Crystal; Symmetry; Case; Functional; Result; measured
Al2ZrO5; Cmcm; +1% biaxial strain in the (001) plane; r²SCAN; "hole mass (harmonic mean over directions) 1.152 m_e; energy relative to the unstrained cell 2.163 meV/atom; mean in-plane stress, positive in tension 3.088 GPa"; -
wurtzite copper monochloride; P63mc; -; RPBE; hole mass (harmonic mean over directions) 1.083 m_e; CuCl (F-43m): hole mass 2 m_e